DFT results

We ran HSE06 on Al substituting for Mo in MoP (space group P3m1) (sublattice concentration 1/18) and found that its density of states within about 0.4 eV of the Fermi level is 0.310 states/eV per atom.
When MgZn3Hf4N8 (space group C2) is calculated with SevenNet-0+D3(BJ) (machine-learned potential), the shear modulus (Hill average) is 53.41 GPa, the Young's modulus (Hill average) is 144.0 GPa, the highest zone-centre vibration of the computed cell is 720.2 cm⁻¹, the energy of mixing from ZnHfN2 and MgHfN2 in the I-42d structure is 2.047 meV/atom, the Poisson's ratio (Hill average) is 0.348 and the longitudinal speed of sound in a polycrystal is 5.384 km/s.
We ran HSE06 on NaCu3ZrTeSeS2 (space group Cm) and found that its elastic Debye temperature is 239.3 K.
When Cs2CdPb (space group Cmcm) is calculated with r²SCAN, the energy of formation is -0.29 eV per atom.
When Bi substituting for Po in Sr2MgPoO6 (space group C2/m) (sublattice concentration 1/4) is calculated with vdW-DF2 (remark: doubtful: it includes the strain energy of another functional's geometry), the substitution energy is 0.82 eV.
When LaCo3CuC (space group P6/mmm) is calculated with r2SCAN+SOC, the density of states within about 0.4 eV of the Fermi level is 0.708 states/eV per atom.
When a neutral missing Cu atom (4-fold site) in UCu2Si2 (space group P4/nmm) (30-atom supercell, elemental reference states) is calculated with MACE-MPA-0 (machine-learned potential), the defect formation energy is 1.27 eV.
We ran r²SCAN on a (110) film of Zr2TiCu (thickness ≈ 11 Å, Ag substituted for the outermost Cu) and found that its work function is 3.99 eV.
We ran r²SCAN on Ta4SiC2 (space group Cmcm) and found that its density of states within about 0.4 eV of the Fermi level is 0.344 states/eV per atom.
When a neutral missing Sc atom (site 2 of 2) in Sc3Te4 (space group Cmmm) (28-atom supercell) is calculated with GGA-PBEsol, the density of states within about 0.4 eV of the Fermi level is 0.213 states/eV per atom.
We ran LDA on a neutral Ga vacancy in BiGaO3 (space group Pnma) (40-atom cell, from the pure elements) (remark: doubtful: it includes the strain energy of another functional's geometry) and found that its defect formation energy is 6.42 eV.
When a neutral missing Pt atom (10-fold site) in YPt5As (space group P4/mmm) (28-atom supercell, elemental reference states) is calculated with PET-OMAD-S (machine-learned potential), the defect formation energy is 1.25 eV.